Computed values

Compound, Space group, System, Functional, Remark, Result
IrNiSe4, C2/m, "Cl at the Se position (next to 2 Ir and 1 Ni), 1 out of 24", r²SCAN+rVV10, -, DOS within ~0.4 eV of EF 0.397 states/eV per atom
CaRhSn2, -, "(001) film, about 15 Å thick, with Ga for the outermost Sn", SCAN+rVV10, -, WF 4.17 eV
BaCaSn2O6, Pmn2_1, "S at the O position (site 1 of 4), 1 out of 24", MS-B86bl, doubtful: it includes the strain energy of another functional's geometry, substitution energy 3.73 eV
TaOCl2Br, C2/m, "neutral O vacancy, 30-atom cell, from the pure elements", HSE06+D3(BJ), doubtful: it includes the strain energy of another functional's geometry, defect formation enthalpy ΔHf 6.26 eV
VMo5Ge2, P-4m2, "neutral O interstitial, 32-atom cell, from the pure elements", DFT (LDA), doubtful: it includes the strain energy of another functional's geometry, defect formation enthalpy ΔHf -0.13 eV
Cs2La2SSe3, P3m1, -, DFT-r2SCAN, -, cell parameter a 4.443 angstrom; unit cell dimension c 16.60 angstrom
LaY5Sb6, C2/m, "(010) facet, 19.6 Å slab", DFT-PBEsol, -, WF 4.04 eV
TaMo2CrN2, P4mm, "neutral Ta-on-Cr antisite, 24-atom cell", r²SCAN+rVV10, -, DOS within ~0.4 eV of EF 0.336 states/eV per atom; DOS spin polarization near EF 16.39 %; cell spin magnetic moment 6.311 μ_B; maximum site-projected spin moment 2.528 μ_B